{"compound": "Th3Ni2RuAl3", "space_group": "P-62m", "method": "r2SCAN meta-GGA", "net magnetization [μB/atom]": 0.0}
{"compound": "Co2IrPd2", "space_group": "#194", "method": "r2SCAN meta-GGA", "ρ_calc [g/cm3]": 12.95, "energy above the lowest-energy combination of other phases [meV/atom]": 29, "cohesion energy [eV per atom]": 4.94, "density of states at the Fermi level [per eV per atom]": 0.68}
{"compound": "Li2Fe2(PO4)(P2O7)", "space_group": "#8", "method": "r²SCAN+U", "E_form [eV per atom]": -2.3}
{"compound": "NaGdCuI5", "space_group": "#9", "method": "the learned potential PET-OMATPES, at its own relaxed structure and not DFT's", "average atomic volume at the MLIP-relaxed geometry [Å^3/atom]": 41.48, "ML-potential formation energy at its own relaxed geometry [eV per atom]": -1.205, "energy above hull after MLIP-only relaxation [meV/atom]": 56}